{"compound": "F6GaInNi", "space_group": "#149", "method": "HISS", "lowest zone-center optical phonon frequency (negative if imaginary) [cm^-1]": 49.57}
{"compound": "In3O6Sn2Ti", "space_group": "#12", "method": "DFT (PBEsol)", "electronic density of states near the Fermi level (within about 0.4 eV) [states/eV per atom]": 0.198}
{"compound": "AuInTeSe", "space_group": "P4mm", "method": "SevenNet-0 (machine-learned potential)", "lowest zone-center optical phonon frequency (negative if imaginary) [cm^-1]": -73.66}
{"compound": "Cu2In2SSe3", "space_group": "#1", "method": "PET-OMat-S+D3(BJ) (machine-learned potential)", "V/N [Å^3/atom]": 23}
{"compound": "In2Pb", "space_group": "Fm-3m", "method": "r2SCAN+D3(BJ)", "Fermi velocity averaged over the Fermi surface [10⁵ m/s]": 7.624}
{"compound": "MgCd3Se3Te", "space_group": "Amm2", "system": "on the lattice of MgZn3Se3Te", "method": "BLYP", "remark": "doubtful: a control may not isolate what it is meant to, or may not be quite as described", "computed bandgap [eV]": 0.9}
{"compound": "CoFePd6", "space_group": "#123", "system": "under 7.5 GPa", "method": "DFT (PBEsol)", "a-axis lattice constant [Å]": 3.768, "c [Å]": 7.550, "mass density [g/cc]": 11.67, "⟨dNN⟩ [Å]": 2.664, "shortest Co–neighbor distance in the first coordination shell [Å]": 2.664, "distance from cobalt to the furthest atom in its first coordination sphere [Å]": 2.664}
{"compound": "manganese(III) fluoride (MnF3)", "space_group": "#221", "system": "spins antiparallel between neighbouring (110) planes", "method": "OFR2", "electronic density of states near the Fermi level (within about 0.4 eV) [states/eV per atom]": 0.369, "largest local magnetic moment (spin contribution) [μB]": 3.572, "observed": "MnF3 (monoclinic, C2/c): ordered moment 4 μB (for Mn, neutron diffraction)"}
{"compound": "MoReSe4", "system": "sheet", "method": "DFT (PBEsol)", "electronic density of states near the Fermi level (within about 0.2 eV) [states/eV per atom]": 0.425}
{"compound": "Nb2PtW3", "space_group": "#65", "method": "DFT (PBEsol)", "V/N [Å^3/atom]": 16}
{"compound": "F6Na2Te", "space_group": "#162", "system": "ordered P-31m structure with 67% unlike-atom pairs", "method": "DSH", "lowest photon energy hν with α ≥ 10 μm⁻¹ [eV]": 8.217, "spectral reflectance at 589 nm [%]": 3.617, "refractive index n (λ = 589 nm)": 1.470, "k at 589 nm": 0.000, "refractive index n (λ = 193 nm)": 1.642, "k at 193 nm": 0.000}
{"compound": "Y2Ru3Li", "space_group": "R-3m", "method": "PET-OMat-S (machine-learned potential)", "B0 [GPa]": 116}
{"compound": "C4Hf2ScTi", "space_group": "#10", "method": "r2SCAN meta-GGA", "electronic density of states near the Fermi level (within about 0.2 eV) [states/eV per atom]": 0.276}
{"compound": "C6NbSi4Zr", "space_group": "#25", "method": "DFT (PBEsol)", "V/N [Å^3/atom]": 12}
{"compound": "CdMgS2Se4Zn4", "space_group": "#1", "method": "r2SCANh", "computed smallest direct gap [eV]": 2.634}
{"compound": "FeIn3", "space_group": "#136", "method": "DFT (PBEsol)", "lowest zone-center optical phonon frequency (negative if imaginary) [cm^-1]": 45.56}
{"compound": "Co4Ti5W", "space_group": "#123", "system": "under 5 GPa", "method": "DFT (PBEsol)", "electronic density of states near the Fermi level (within about 0.2 eV) [states/eV per atom]": 1.004}
{"compound": "In5Ga2AlN8", "space_group": "P3m1", "method": "MS1", "computed smallest direct gap [eV]": 0.370}
{"compound": "B6Lu2Mg", "space_group": "#194", "method": "mTASK", "electronic density of states near the Fermi level (within about 0.4 eV) [states/eV per atom]": 0.210}
{"compound": "Kr", "space_group": "Fm-3m", "system": "+1% biaxial strain in the (111) plane", "method": "PBEsol+D3(BJ)+SOC", "computed bandgap [eV]": 7.0, "observed": "unstrained Kr (solid, Fm-3m): band gap 11.7 eV (20 K, optical absorption)"}
{"compound": "InAlO3", "space_group": "R3c", "system": "-1.5% biaxial strain in the (0001) plane", "method": "G0W0+BSE", "n(589 nm) with excitonic effects": 1.949}
{"compound": "Pd3S8V2", "space_group": "#164", "method": "optB88-vdW", "remark": "doubtful: it includes the strain energy of another functional's geometry", "E_f [eV/atom]": -0.8}
{"compound": "Mg3Y3RhCuZn", "space_group": "P-62c", "method": "GAM", "remark": "doubtful: it includes the strain energy of another functional's geometry", "E − E(P-6 ordering) [meV/atom]": 13.90}
{"compound": "Ba2FePbS6", "space_group": "#123", "method": "r2SCAN meta-GGA", "electronic density of states near the Fermi level (within about 0.2 eV) [states/eV per atom]": 0.521, "spin polarisation of the electronic states near the Fermi level [%]": -25.42, "largest local magnetic moment (spin contribution) [μB]": 3.189}